Calculated properties

crystal, symmetry, theory, remark, effective mass of electrons [m0]
ordered Mg0.75Hg0.25S, "Cmmm, #65", EV93, -, 0.26
InRbSe, "Cmcm, #63", HISS, -, 0.13
O6SbSnTa, "C2, #5", HSE06, -, 0.45
Ag2Hf2NbO10P, "C2, #5", BLYP, -, 0.52
As2BrCISr2, "Cm, #8", GLLB-SC, doubtful, 3.50
PScSe3, "P21/m, #11", PBEsol, -, 0.11
GeHg2Te4, "I-4, #82", r2SCAN, -, 0.06
Cu2LaLuO2Se2, "P4mm, #99", PBEsol+U, -, 0.21